Simulation summary

According to RPBE at r2SCAN's lattice, B at the Si position complexed with Na in an interstitial position (B_Si–Na_i) in low quartz (SiO2) (defect charge +1, C1 point symmetry) has an average distance between the defect B atom and 3 neighboring O atoms of 1.380 Å.